Computed values

With HSE06 on r²SCAN+rVV10 geometries, we obtain for wurtzite AlN with Mg on 25% of the cation sites and Ti on 25% of the cation sites (stress-free, one quasi-random Al24Mg12Ti12N48 cell, uniform polarization reversal through the layered hexagonal structure) a calculated band gap Eg (at the transition state) of 2.07 eV.
With r²SCAN, we obtain for an Ti atom dissolved interstitially in amorphous Ru37Ta37N26 (relaxed from the largest voids, mean over sites) (remark: not checked against measurements; a learned potential made the glass) a solution energy relative to bulk Ti of -0.91 eV.
With RPBE, we obtain for a 4-atom Al cluster on Ru(0001), with a full layer of H in fcc hollows (lowest form found, unreacted with the surface) (remark: the same calculation in r2SCAN+rVV10 missed its lab check; a larger cell may hold a lower, longer shape; rests on an intact structure that is metastable against reacting with the surface) an energy gain per atom on clustering of isolated adatoms (positive if clustering is favourable) of 0.47 eV, an E_detach (one atom to an isolated adatom) of 0.51 eV, a formation energy per atom with respect to bulk metal of 0.35 eV, an Eb = (E_slab + n E_atom − E_cluster/slab)/n of 2.80 eV and an E_frag (2 + 2 atoms, fragments adsorbed) of 0.50 eV.
With B3LYP-D4/C-PCM, we obtain for the first transition state in the aqueous cleavage of the Si-N bond of SiH3-NHSiH3 (a cluster model of hydrogen-rich nitride or polysilazane) by HF with H3O⁺ (3 further explicit waters, etchant at 1 mol/L, its parts already together, associative path; at this point: Si-F forms and H transfer) an interatomic distance r(Si-N) for the bond to the departing group of 1.912 angstrom, a magnitude of the imaginary wavenumber of 185 cm⁻¹, a bond-forming Si–F distance of 2.205 angstrom and an entering group–reaction centre–leaving group angle of 172 degrees.
Calculations on an O vacancy near the interface of amorphous Al2O3 on amorphous In3GaZn2O8 (5.2 Å into the amorphous In3GaZn2O8 from interface 2, at a site bonded to 2 In + 2 Zn) with HISS (remark: one site in one model; the glass itself may hold the carrier; a lower structure may be missing; the same calculation in HSE06 missed its lab check) yield a +2/0 trap level above the valence band edge of amorphous In3GaZn2O8 of 3.02 eV.
With ωB97M-V//r²SCAN+rVV10, we obtain for the reaction Sc* + F* + Si(CH3)3(OCH3)(g) → Sc(OCH3)* + SiF(CH3)3(g) at a top Sc atom (originally bonded to 5 F) on fivefold site of ScF3(100) (1.62 nm² cell) (remark: not checked against measurements) a ΔE_rxn for the ligand-uptake step of -0.25 eV.
Calculations on HCHO on the Si-terminated IrSi(011) surface (axes b < a < c) with r²SCAN+rVV10//rev-vdW-DF2 (remark: the same calculation in rev-vdW-DF2 missed its lab check) yield an adsorption energy (negative values indicate binding) of -2.17 eV and a formation energy referenced to gas-phase CH4, H2O and H2 of 0.44 eV.
With CCSD(T)//PBE0-D3(BJ), we obtain for the gas-phase reaction Mo(C2H4)(CO)5 → Mo(CO)5 + C2H4 a BDE at 298 K of 122.3 kJ mol⁻¹.
With HSE, we obtain for a silicon interstitial defect in zinc-blende gallium phosphide (charge +2) (remark: from a small supercell, whose images affect the defect strongly) a silicon–phosphorus distance for the 4 closest phosphorus neighbors of 2.36 angstrom, a spring constant along the Si–P axis for each of the 4 nearest P atoms of 3.7 eV/Å², a silicon–gallium distance for the 6 closest gallium neighbors of 2.88 angstrom and a spring constant along the Si–Ga axis for each of the 6 nearest Ga atoms of 2.8 eV/Å².
Calculations on one H atom captured by the Ni monovacancy in nickel monoaluminide [Pm-3m, #221] (H next to 1 Ni, including the vacancy's formation, H taken from H2 gas, removed Ni referred to the pure element) with PBEsol on rescaled r²SCAN geometries (remark: not checked against measurements) yield a solution energy without ZPE correction of 1.34 eV and a solution energy E_sol with r²SCAN ZPE of 1.40 eV.
Calculations on the aqueous cleavage of the B-N bond of B(NH2)(OH)-NHB(NH2)2 (a cluster model of boron nitride) by HF with H3O⁺ (3 further explicit waters, etchant at 1 mol/L, its parts already together, associative path) with ωB97M-V/SMD//B3LYP-D4 (remark: this method missed its lab check) yield a reactant-complex free energy at 25 °C, referenced to the free reactants of -19.8 kJ mol⁻¹, a ΔG of TS1 for B-F bond formation at 25 °C with respect to the separate reactants of -17.4 kJ mol⁻¹, a ΔG of the first intermediate (adduct) vs. separated reactants at 25 °C of -74.2 kJ mol⁻¹, a free energy of the second transition state (3 hydrogen transfers) with respect to the isolated reactants at 25 °C of -25.2 kJ mol⁻¹, a Gibbs energy ΔG of the 2nd intermediate (addition complex) relative to the infinitely separated reactants at 25 °C of -86.6 kJ mol⁻¹ and a G_rel of the product complex (25 °C, reference: infinitely separated reactants) of -103.9 kJ mol⁻¹.
Calculations on gaseous BEt2Cl (name: chlorodiethylborane) with binary-encounter-Bethe (BEB) theory on Hartree-Fock orbitals with an ωB97M-V threshold (remark: not checked against measurements) yield a peak electron-impact total ionization cross section (TICS) of 15.8 Å² and a peak position of the electron-impact ionization cross section of 74 eV.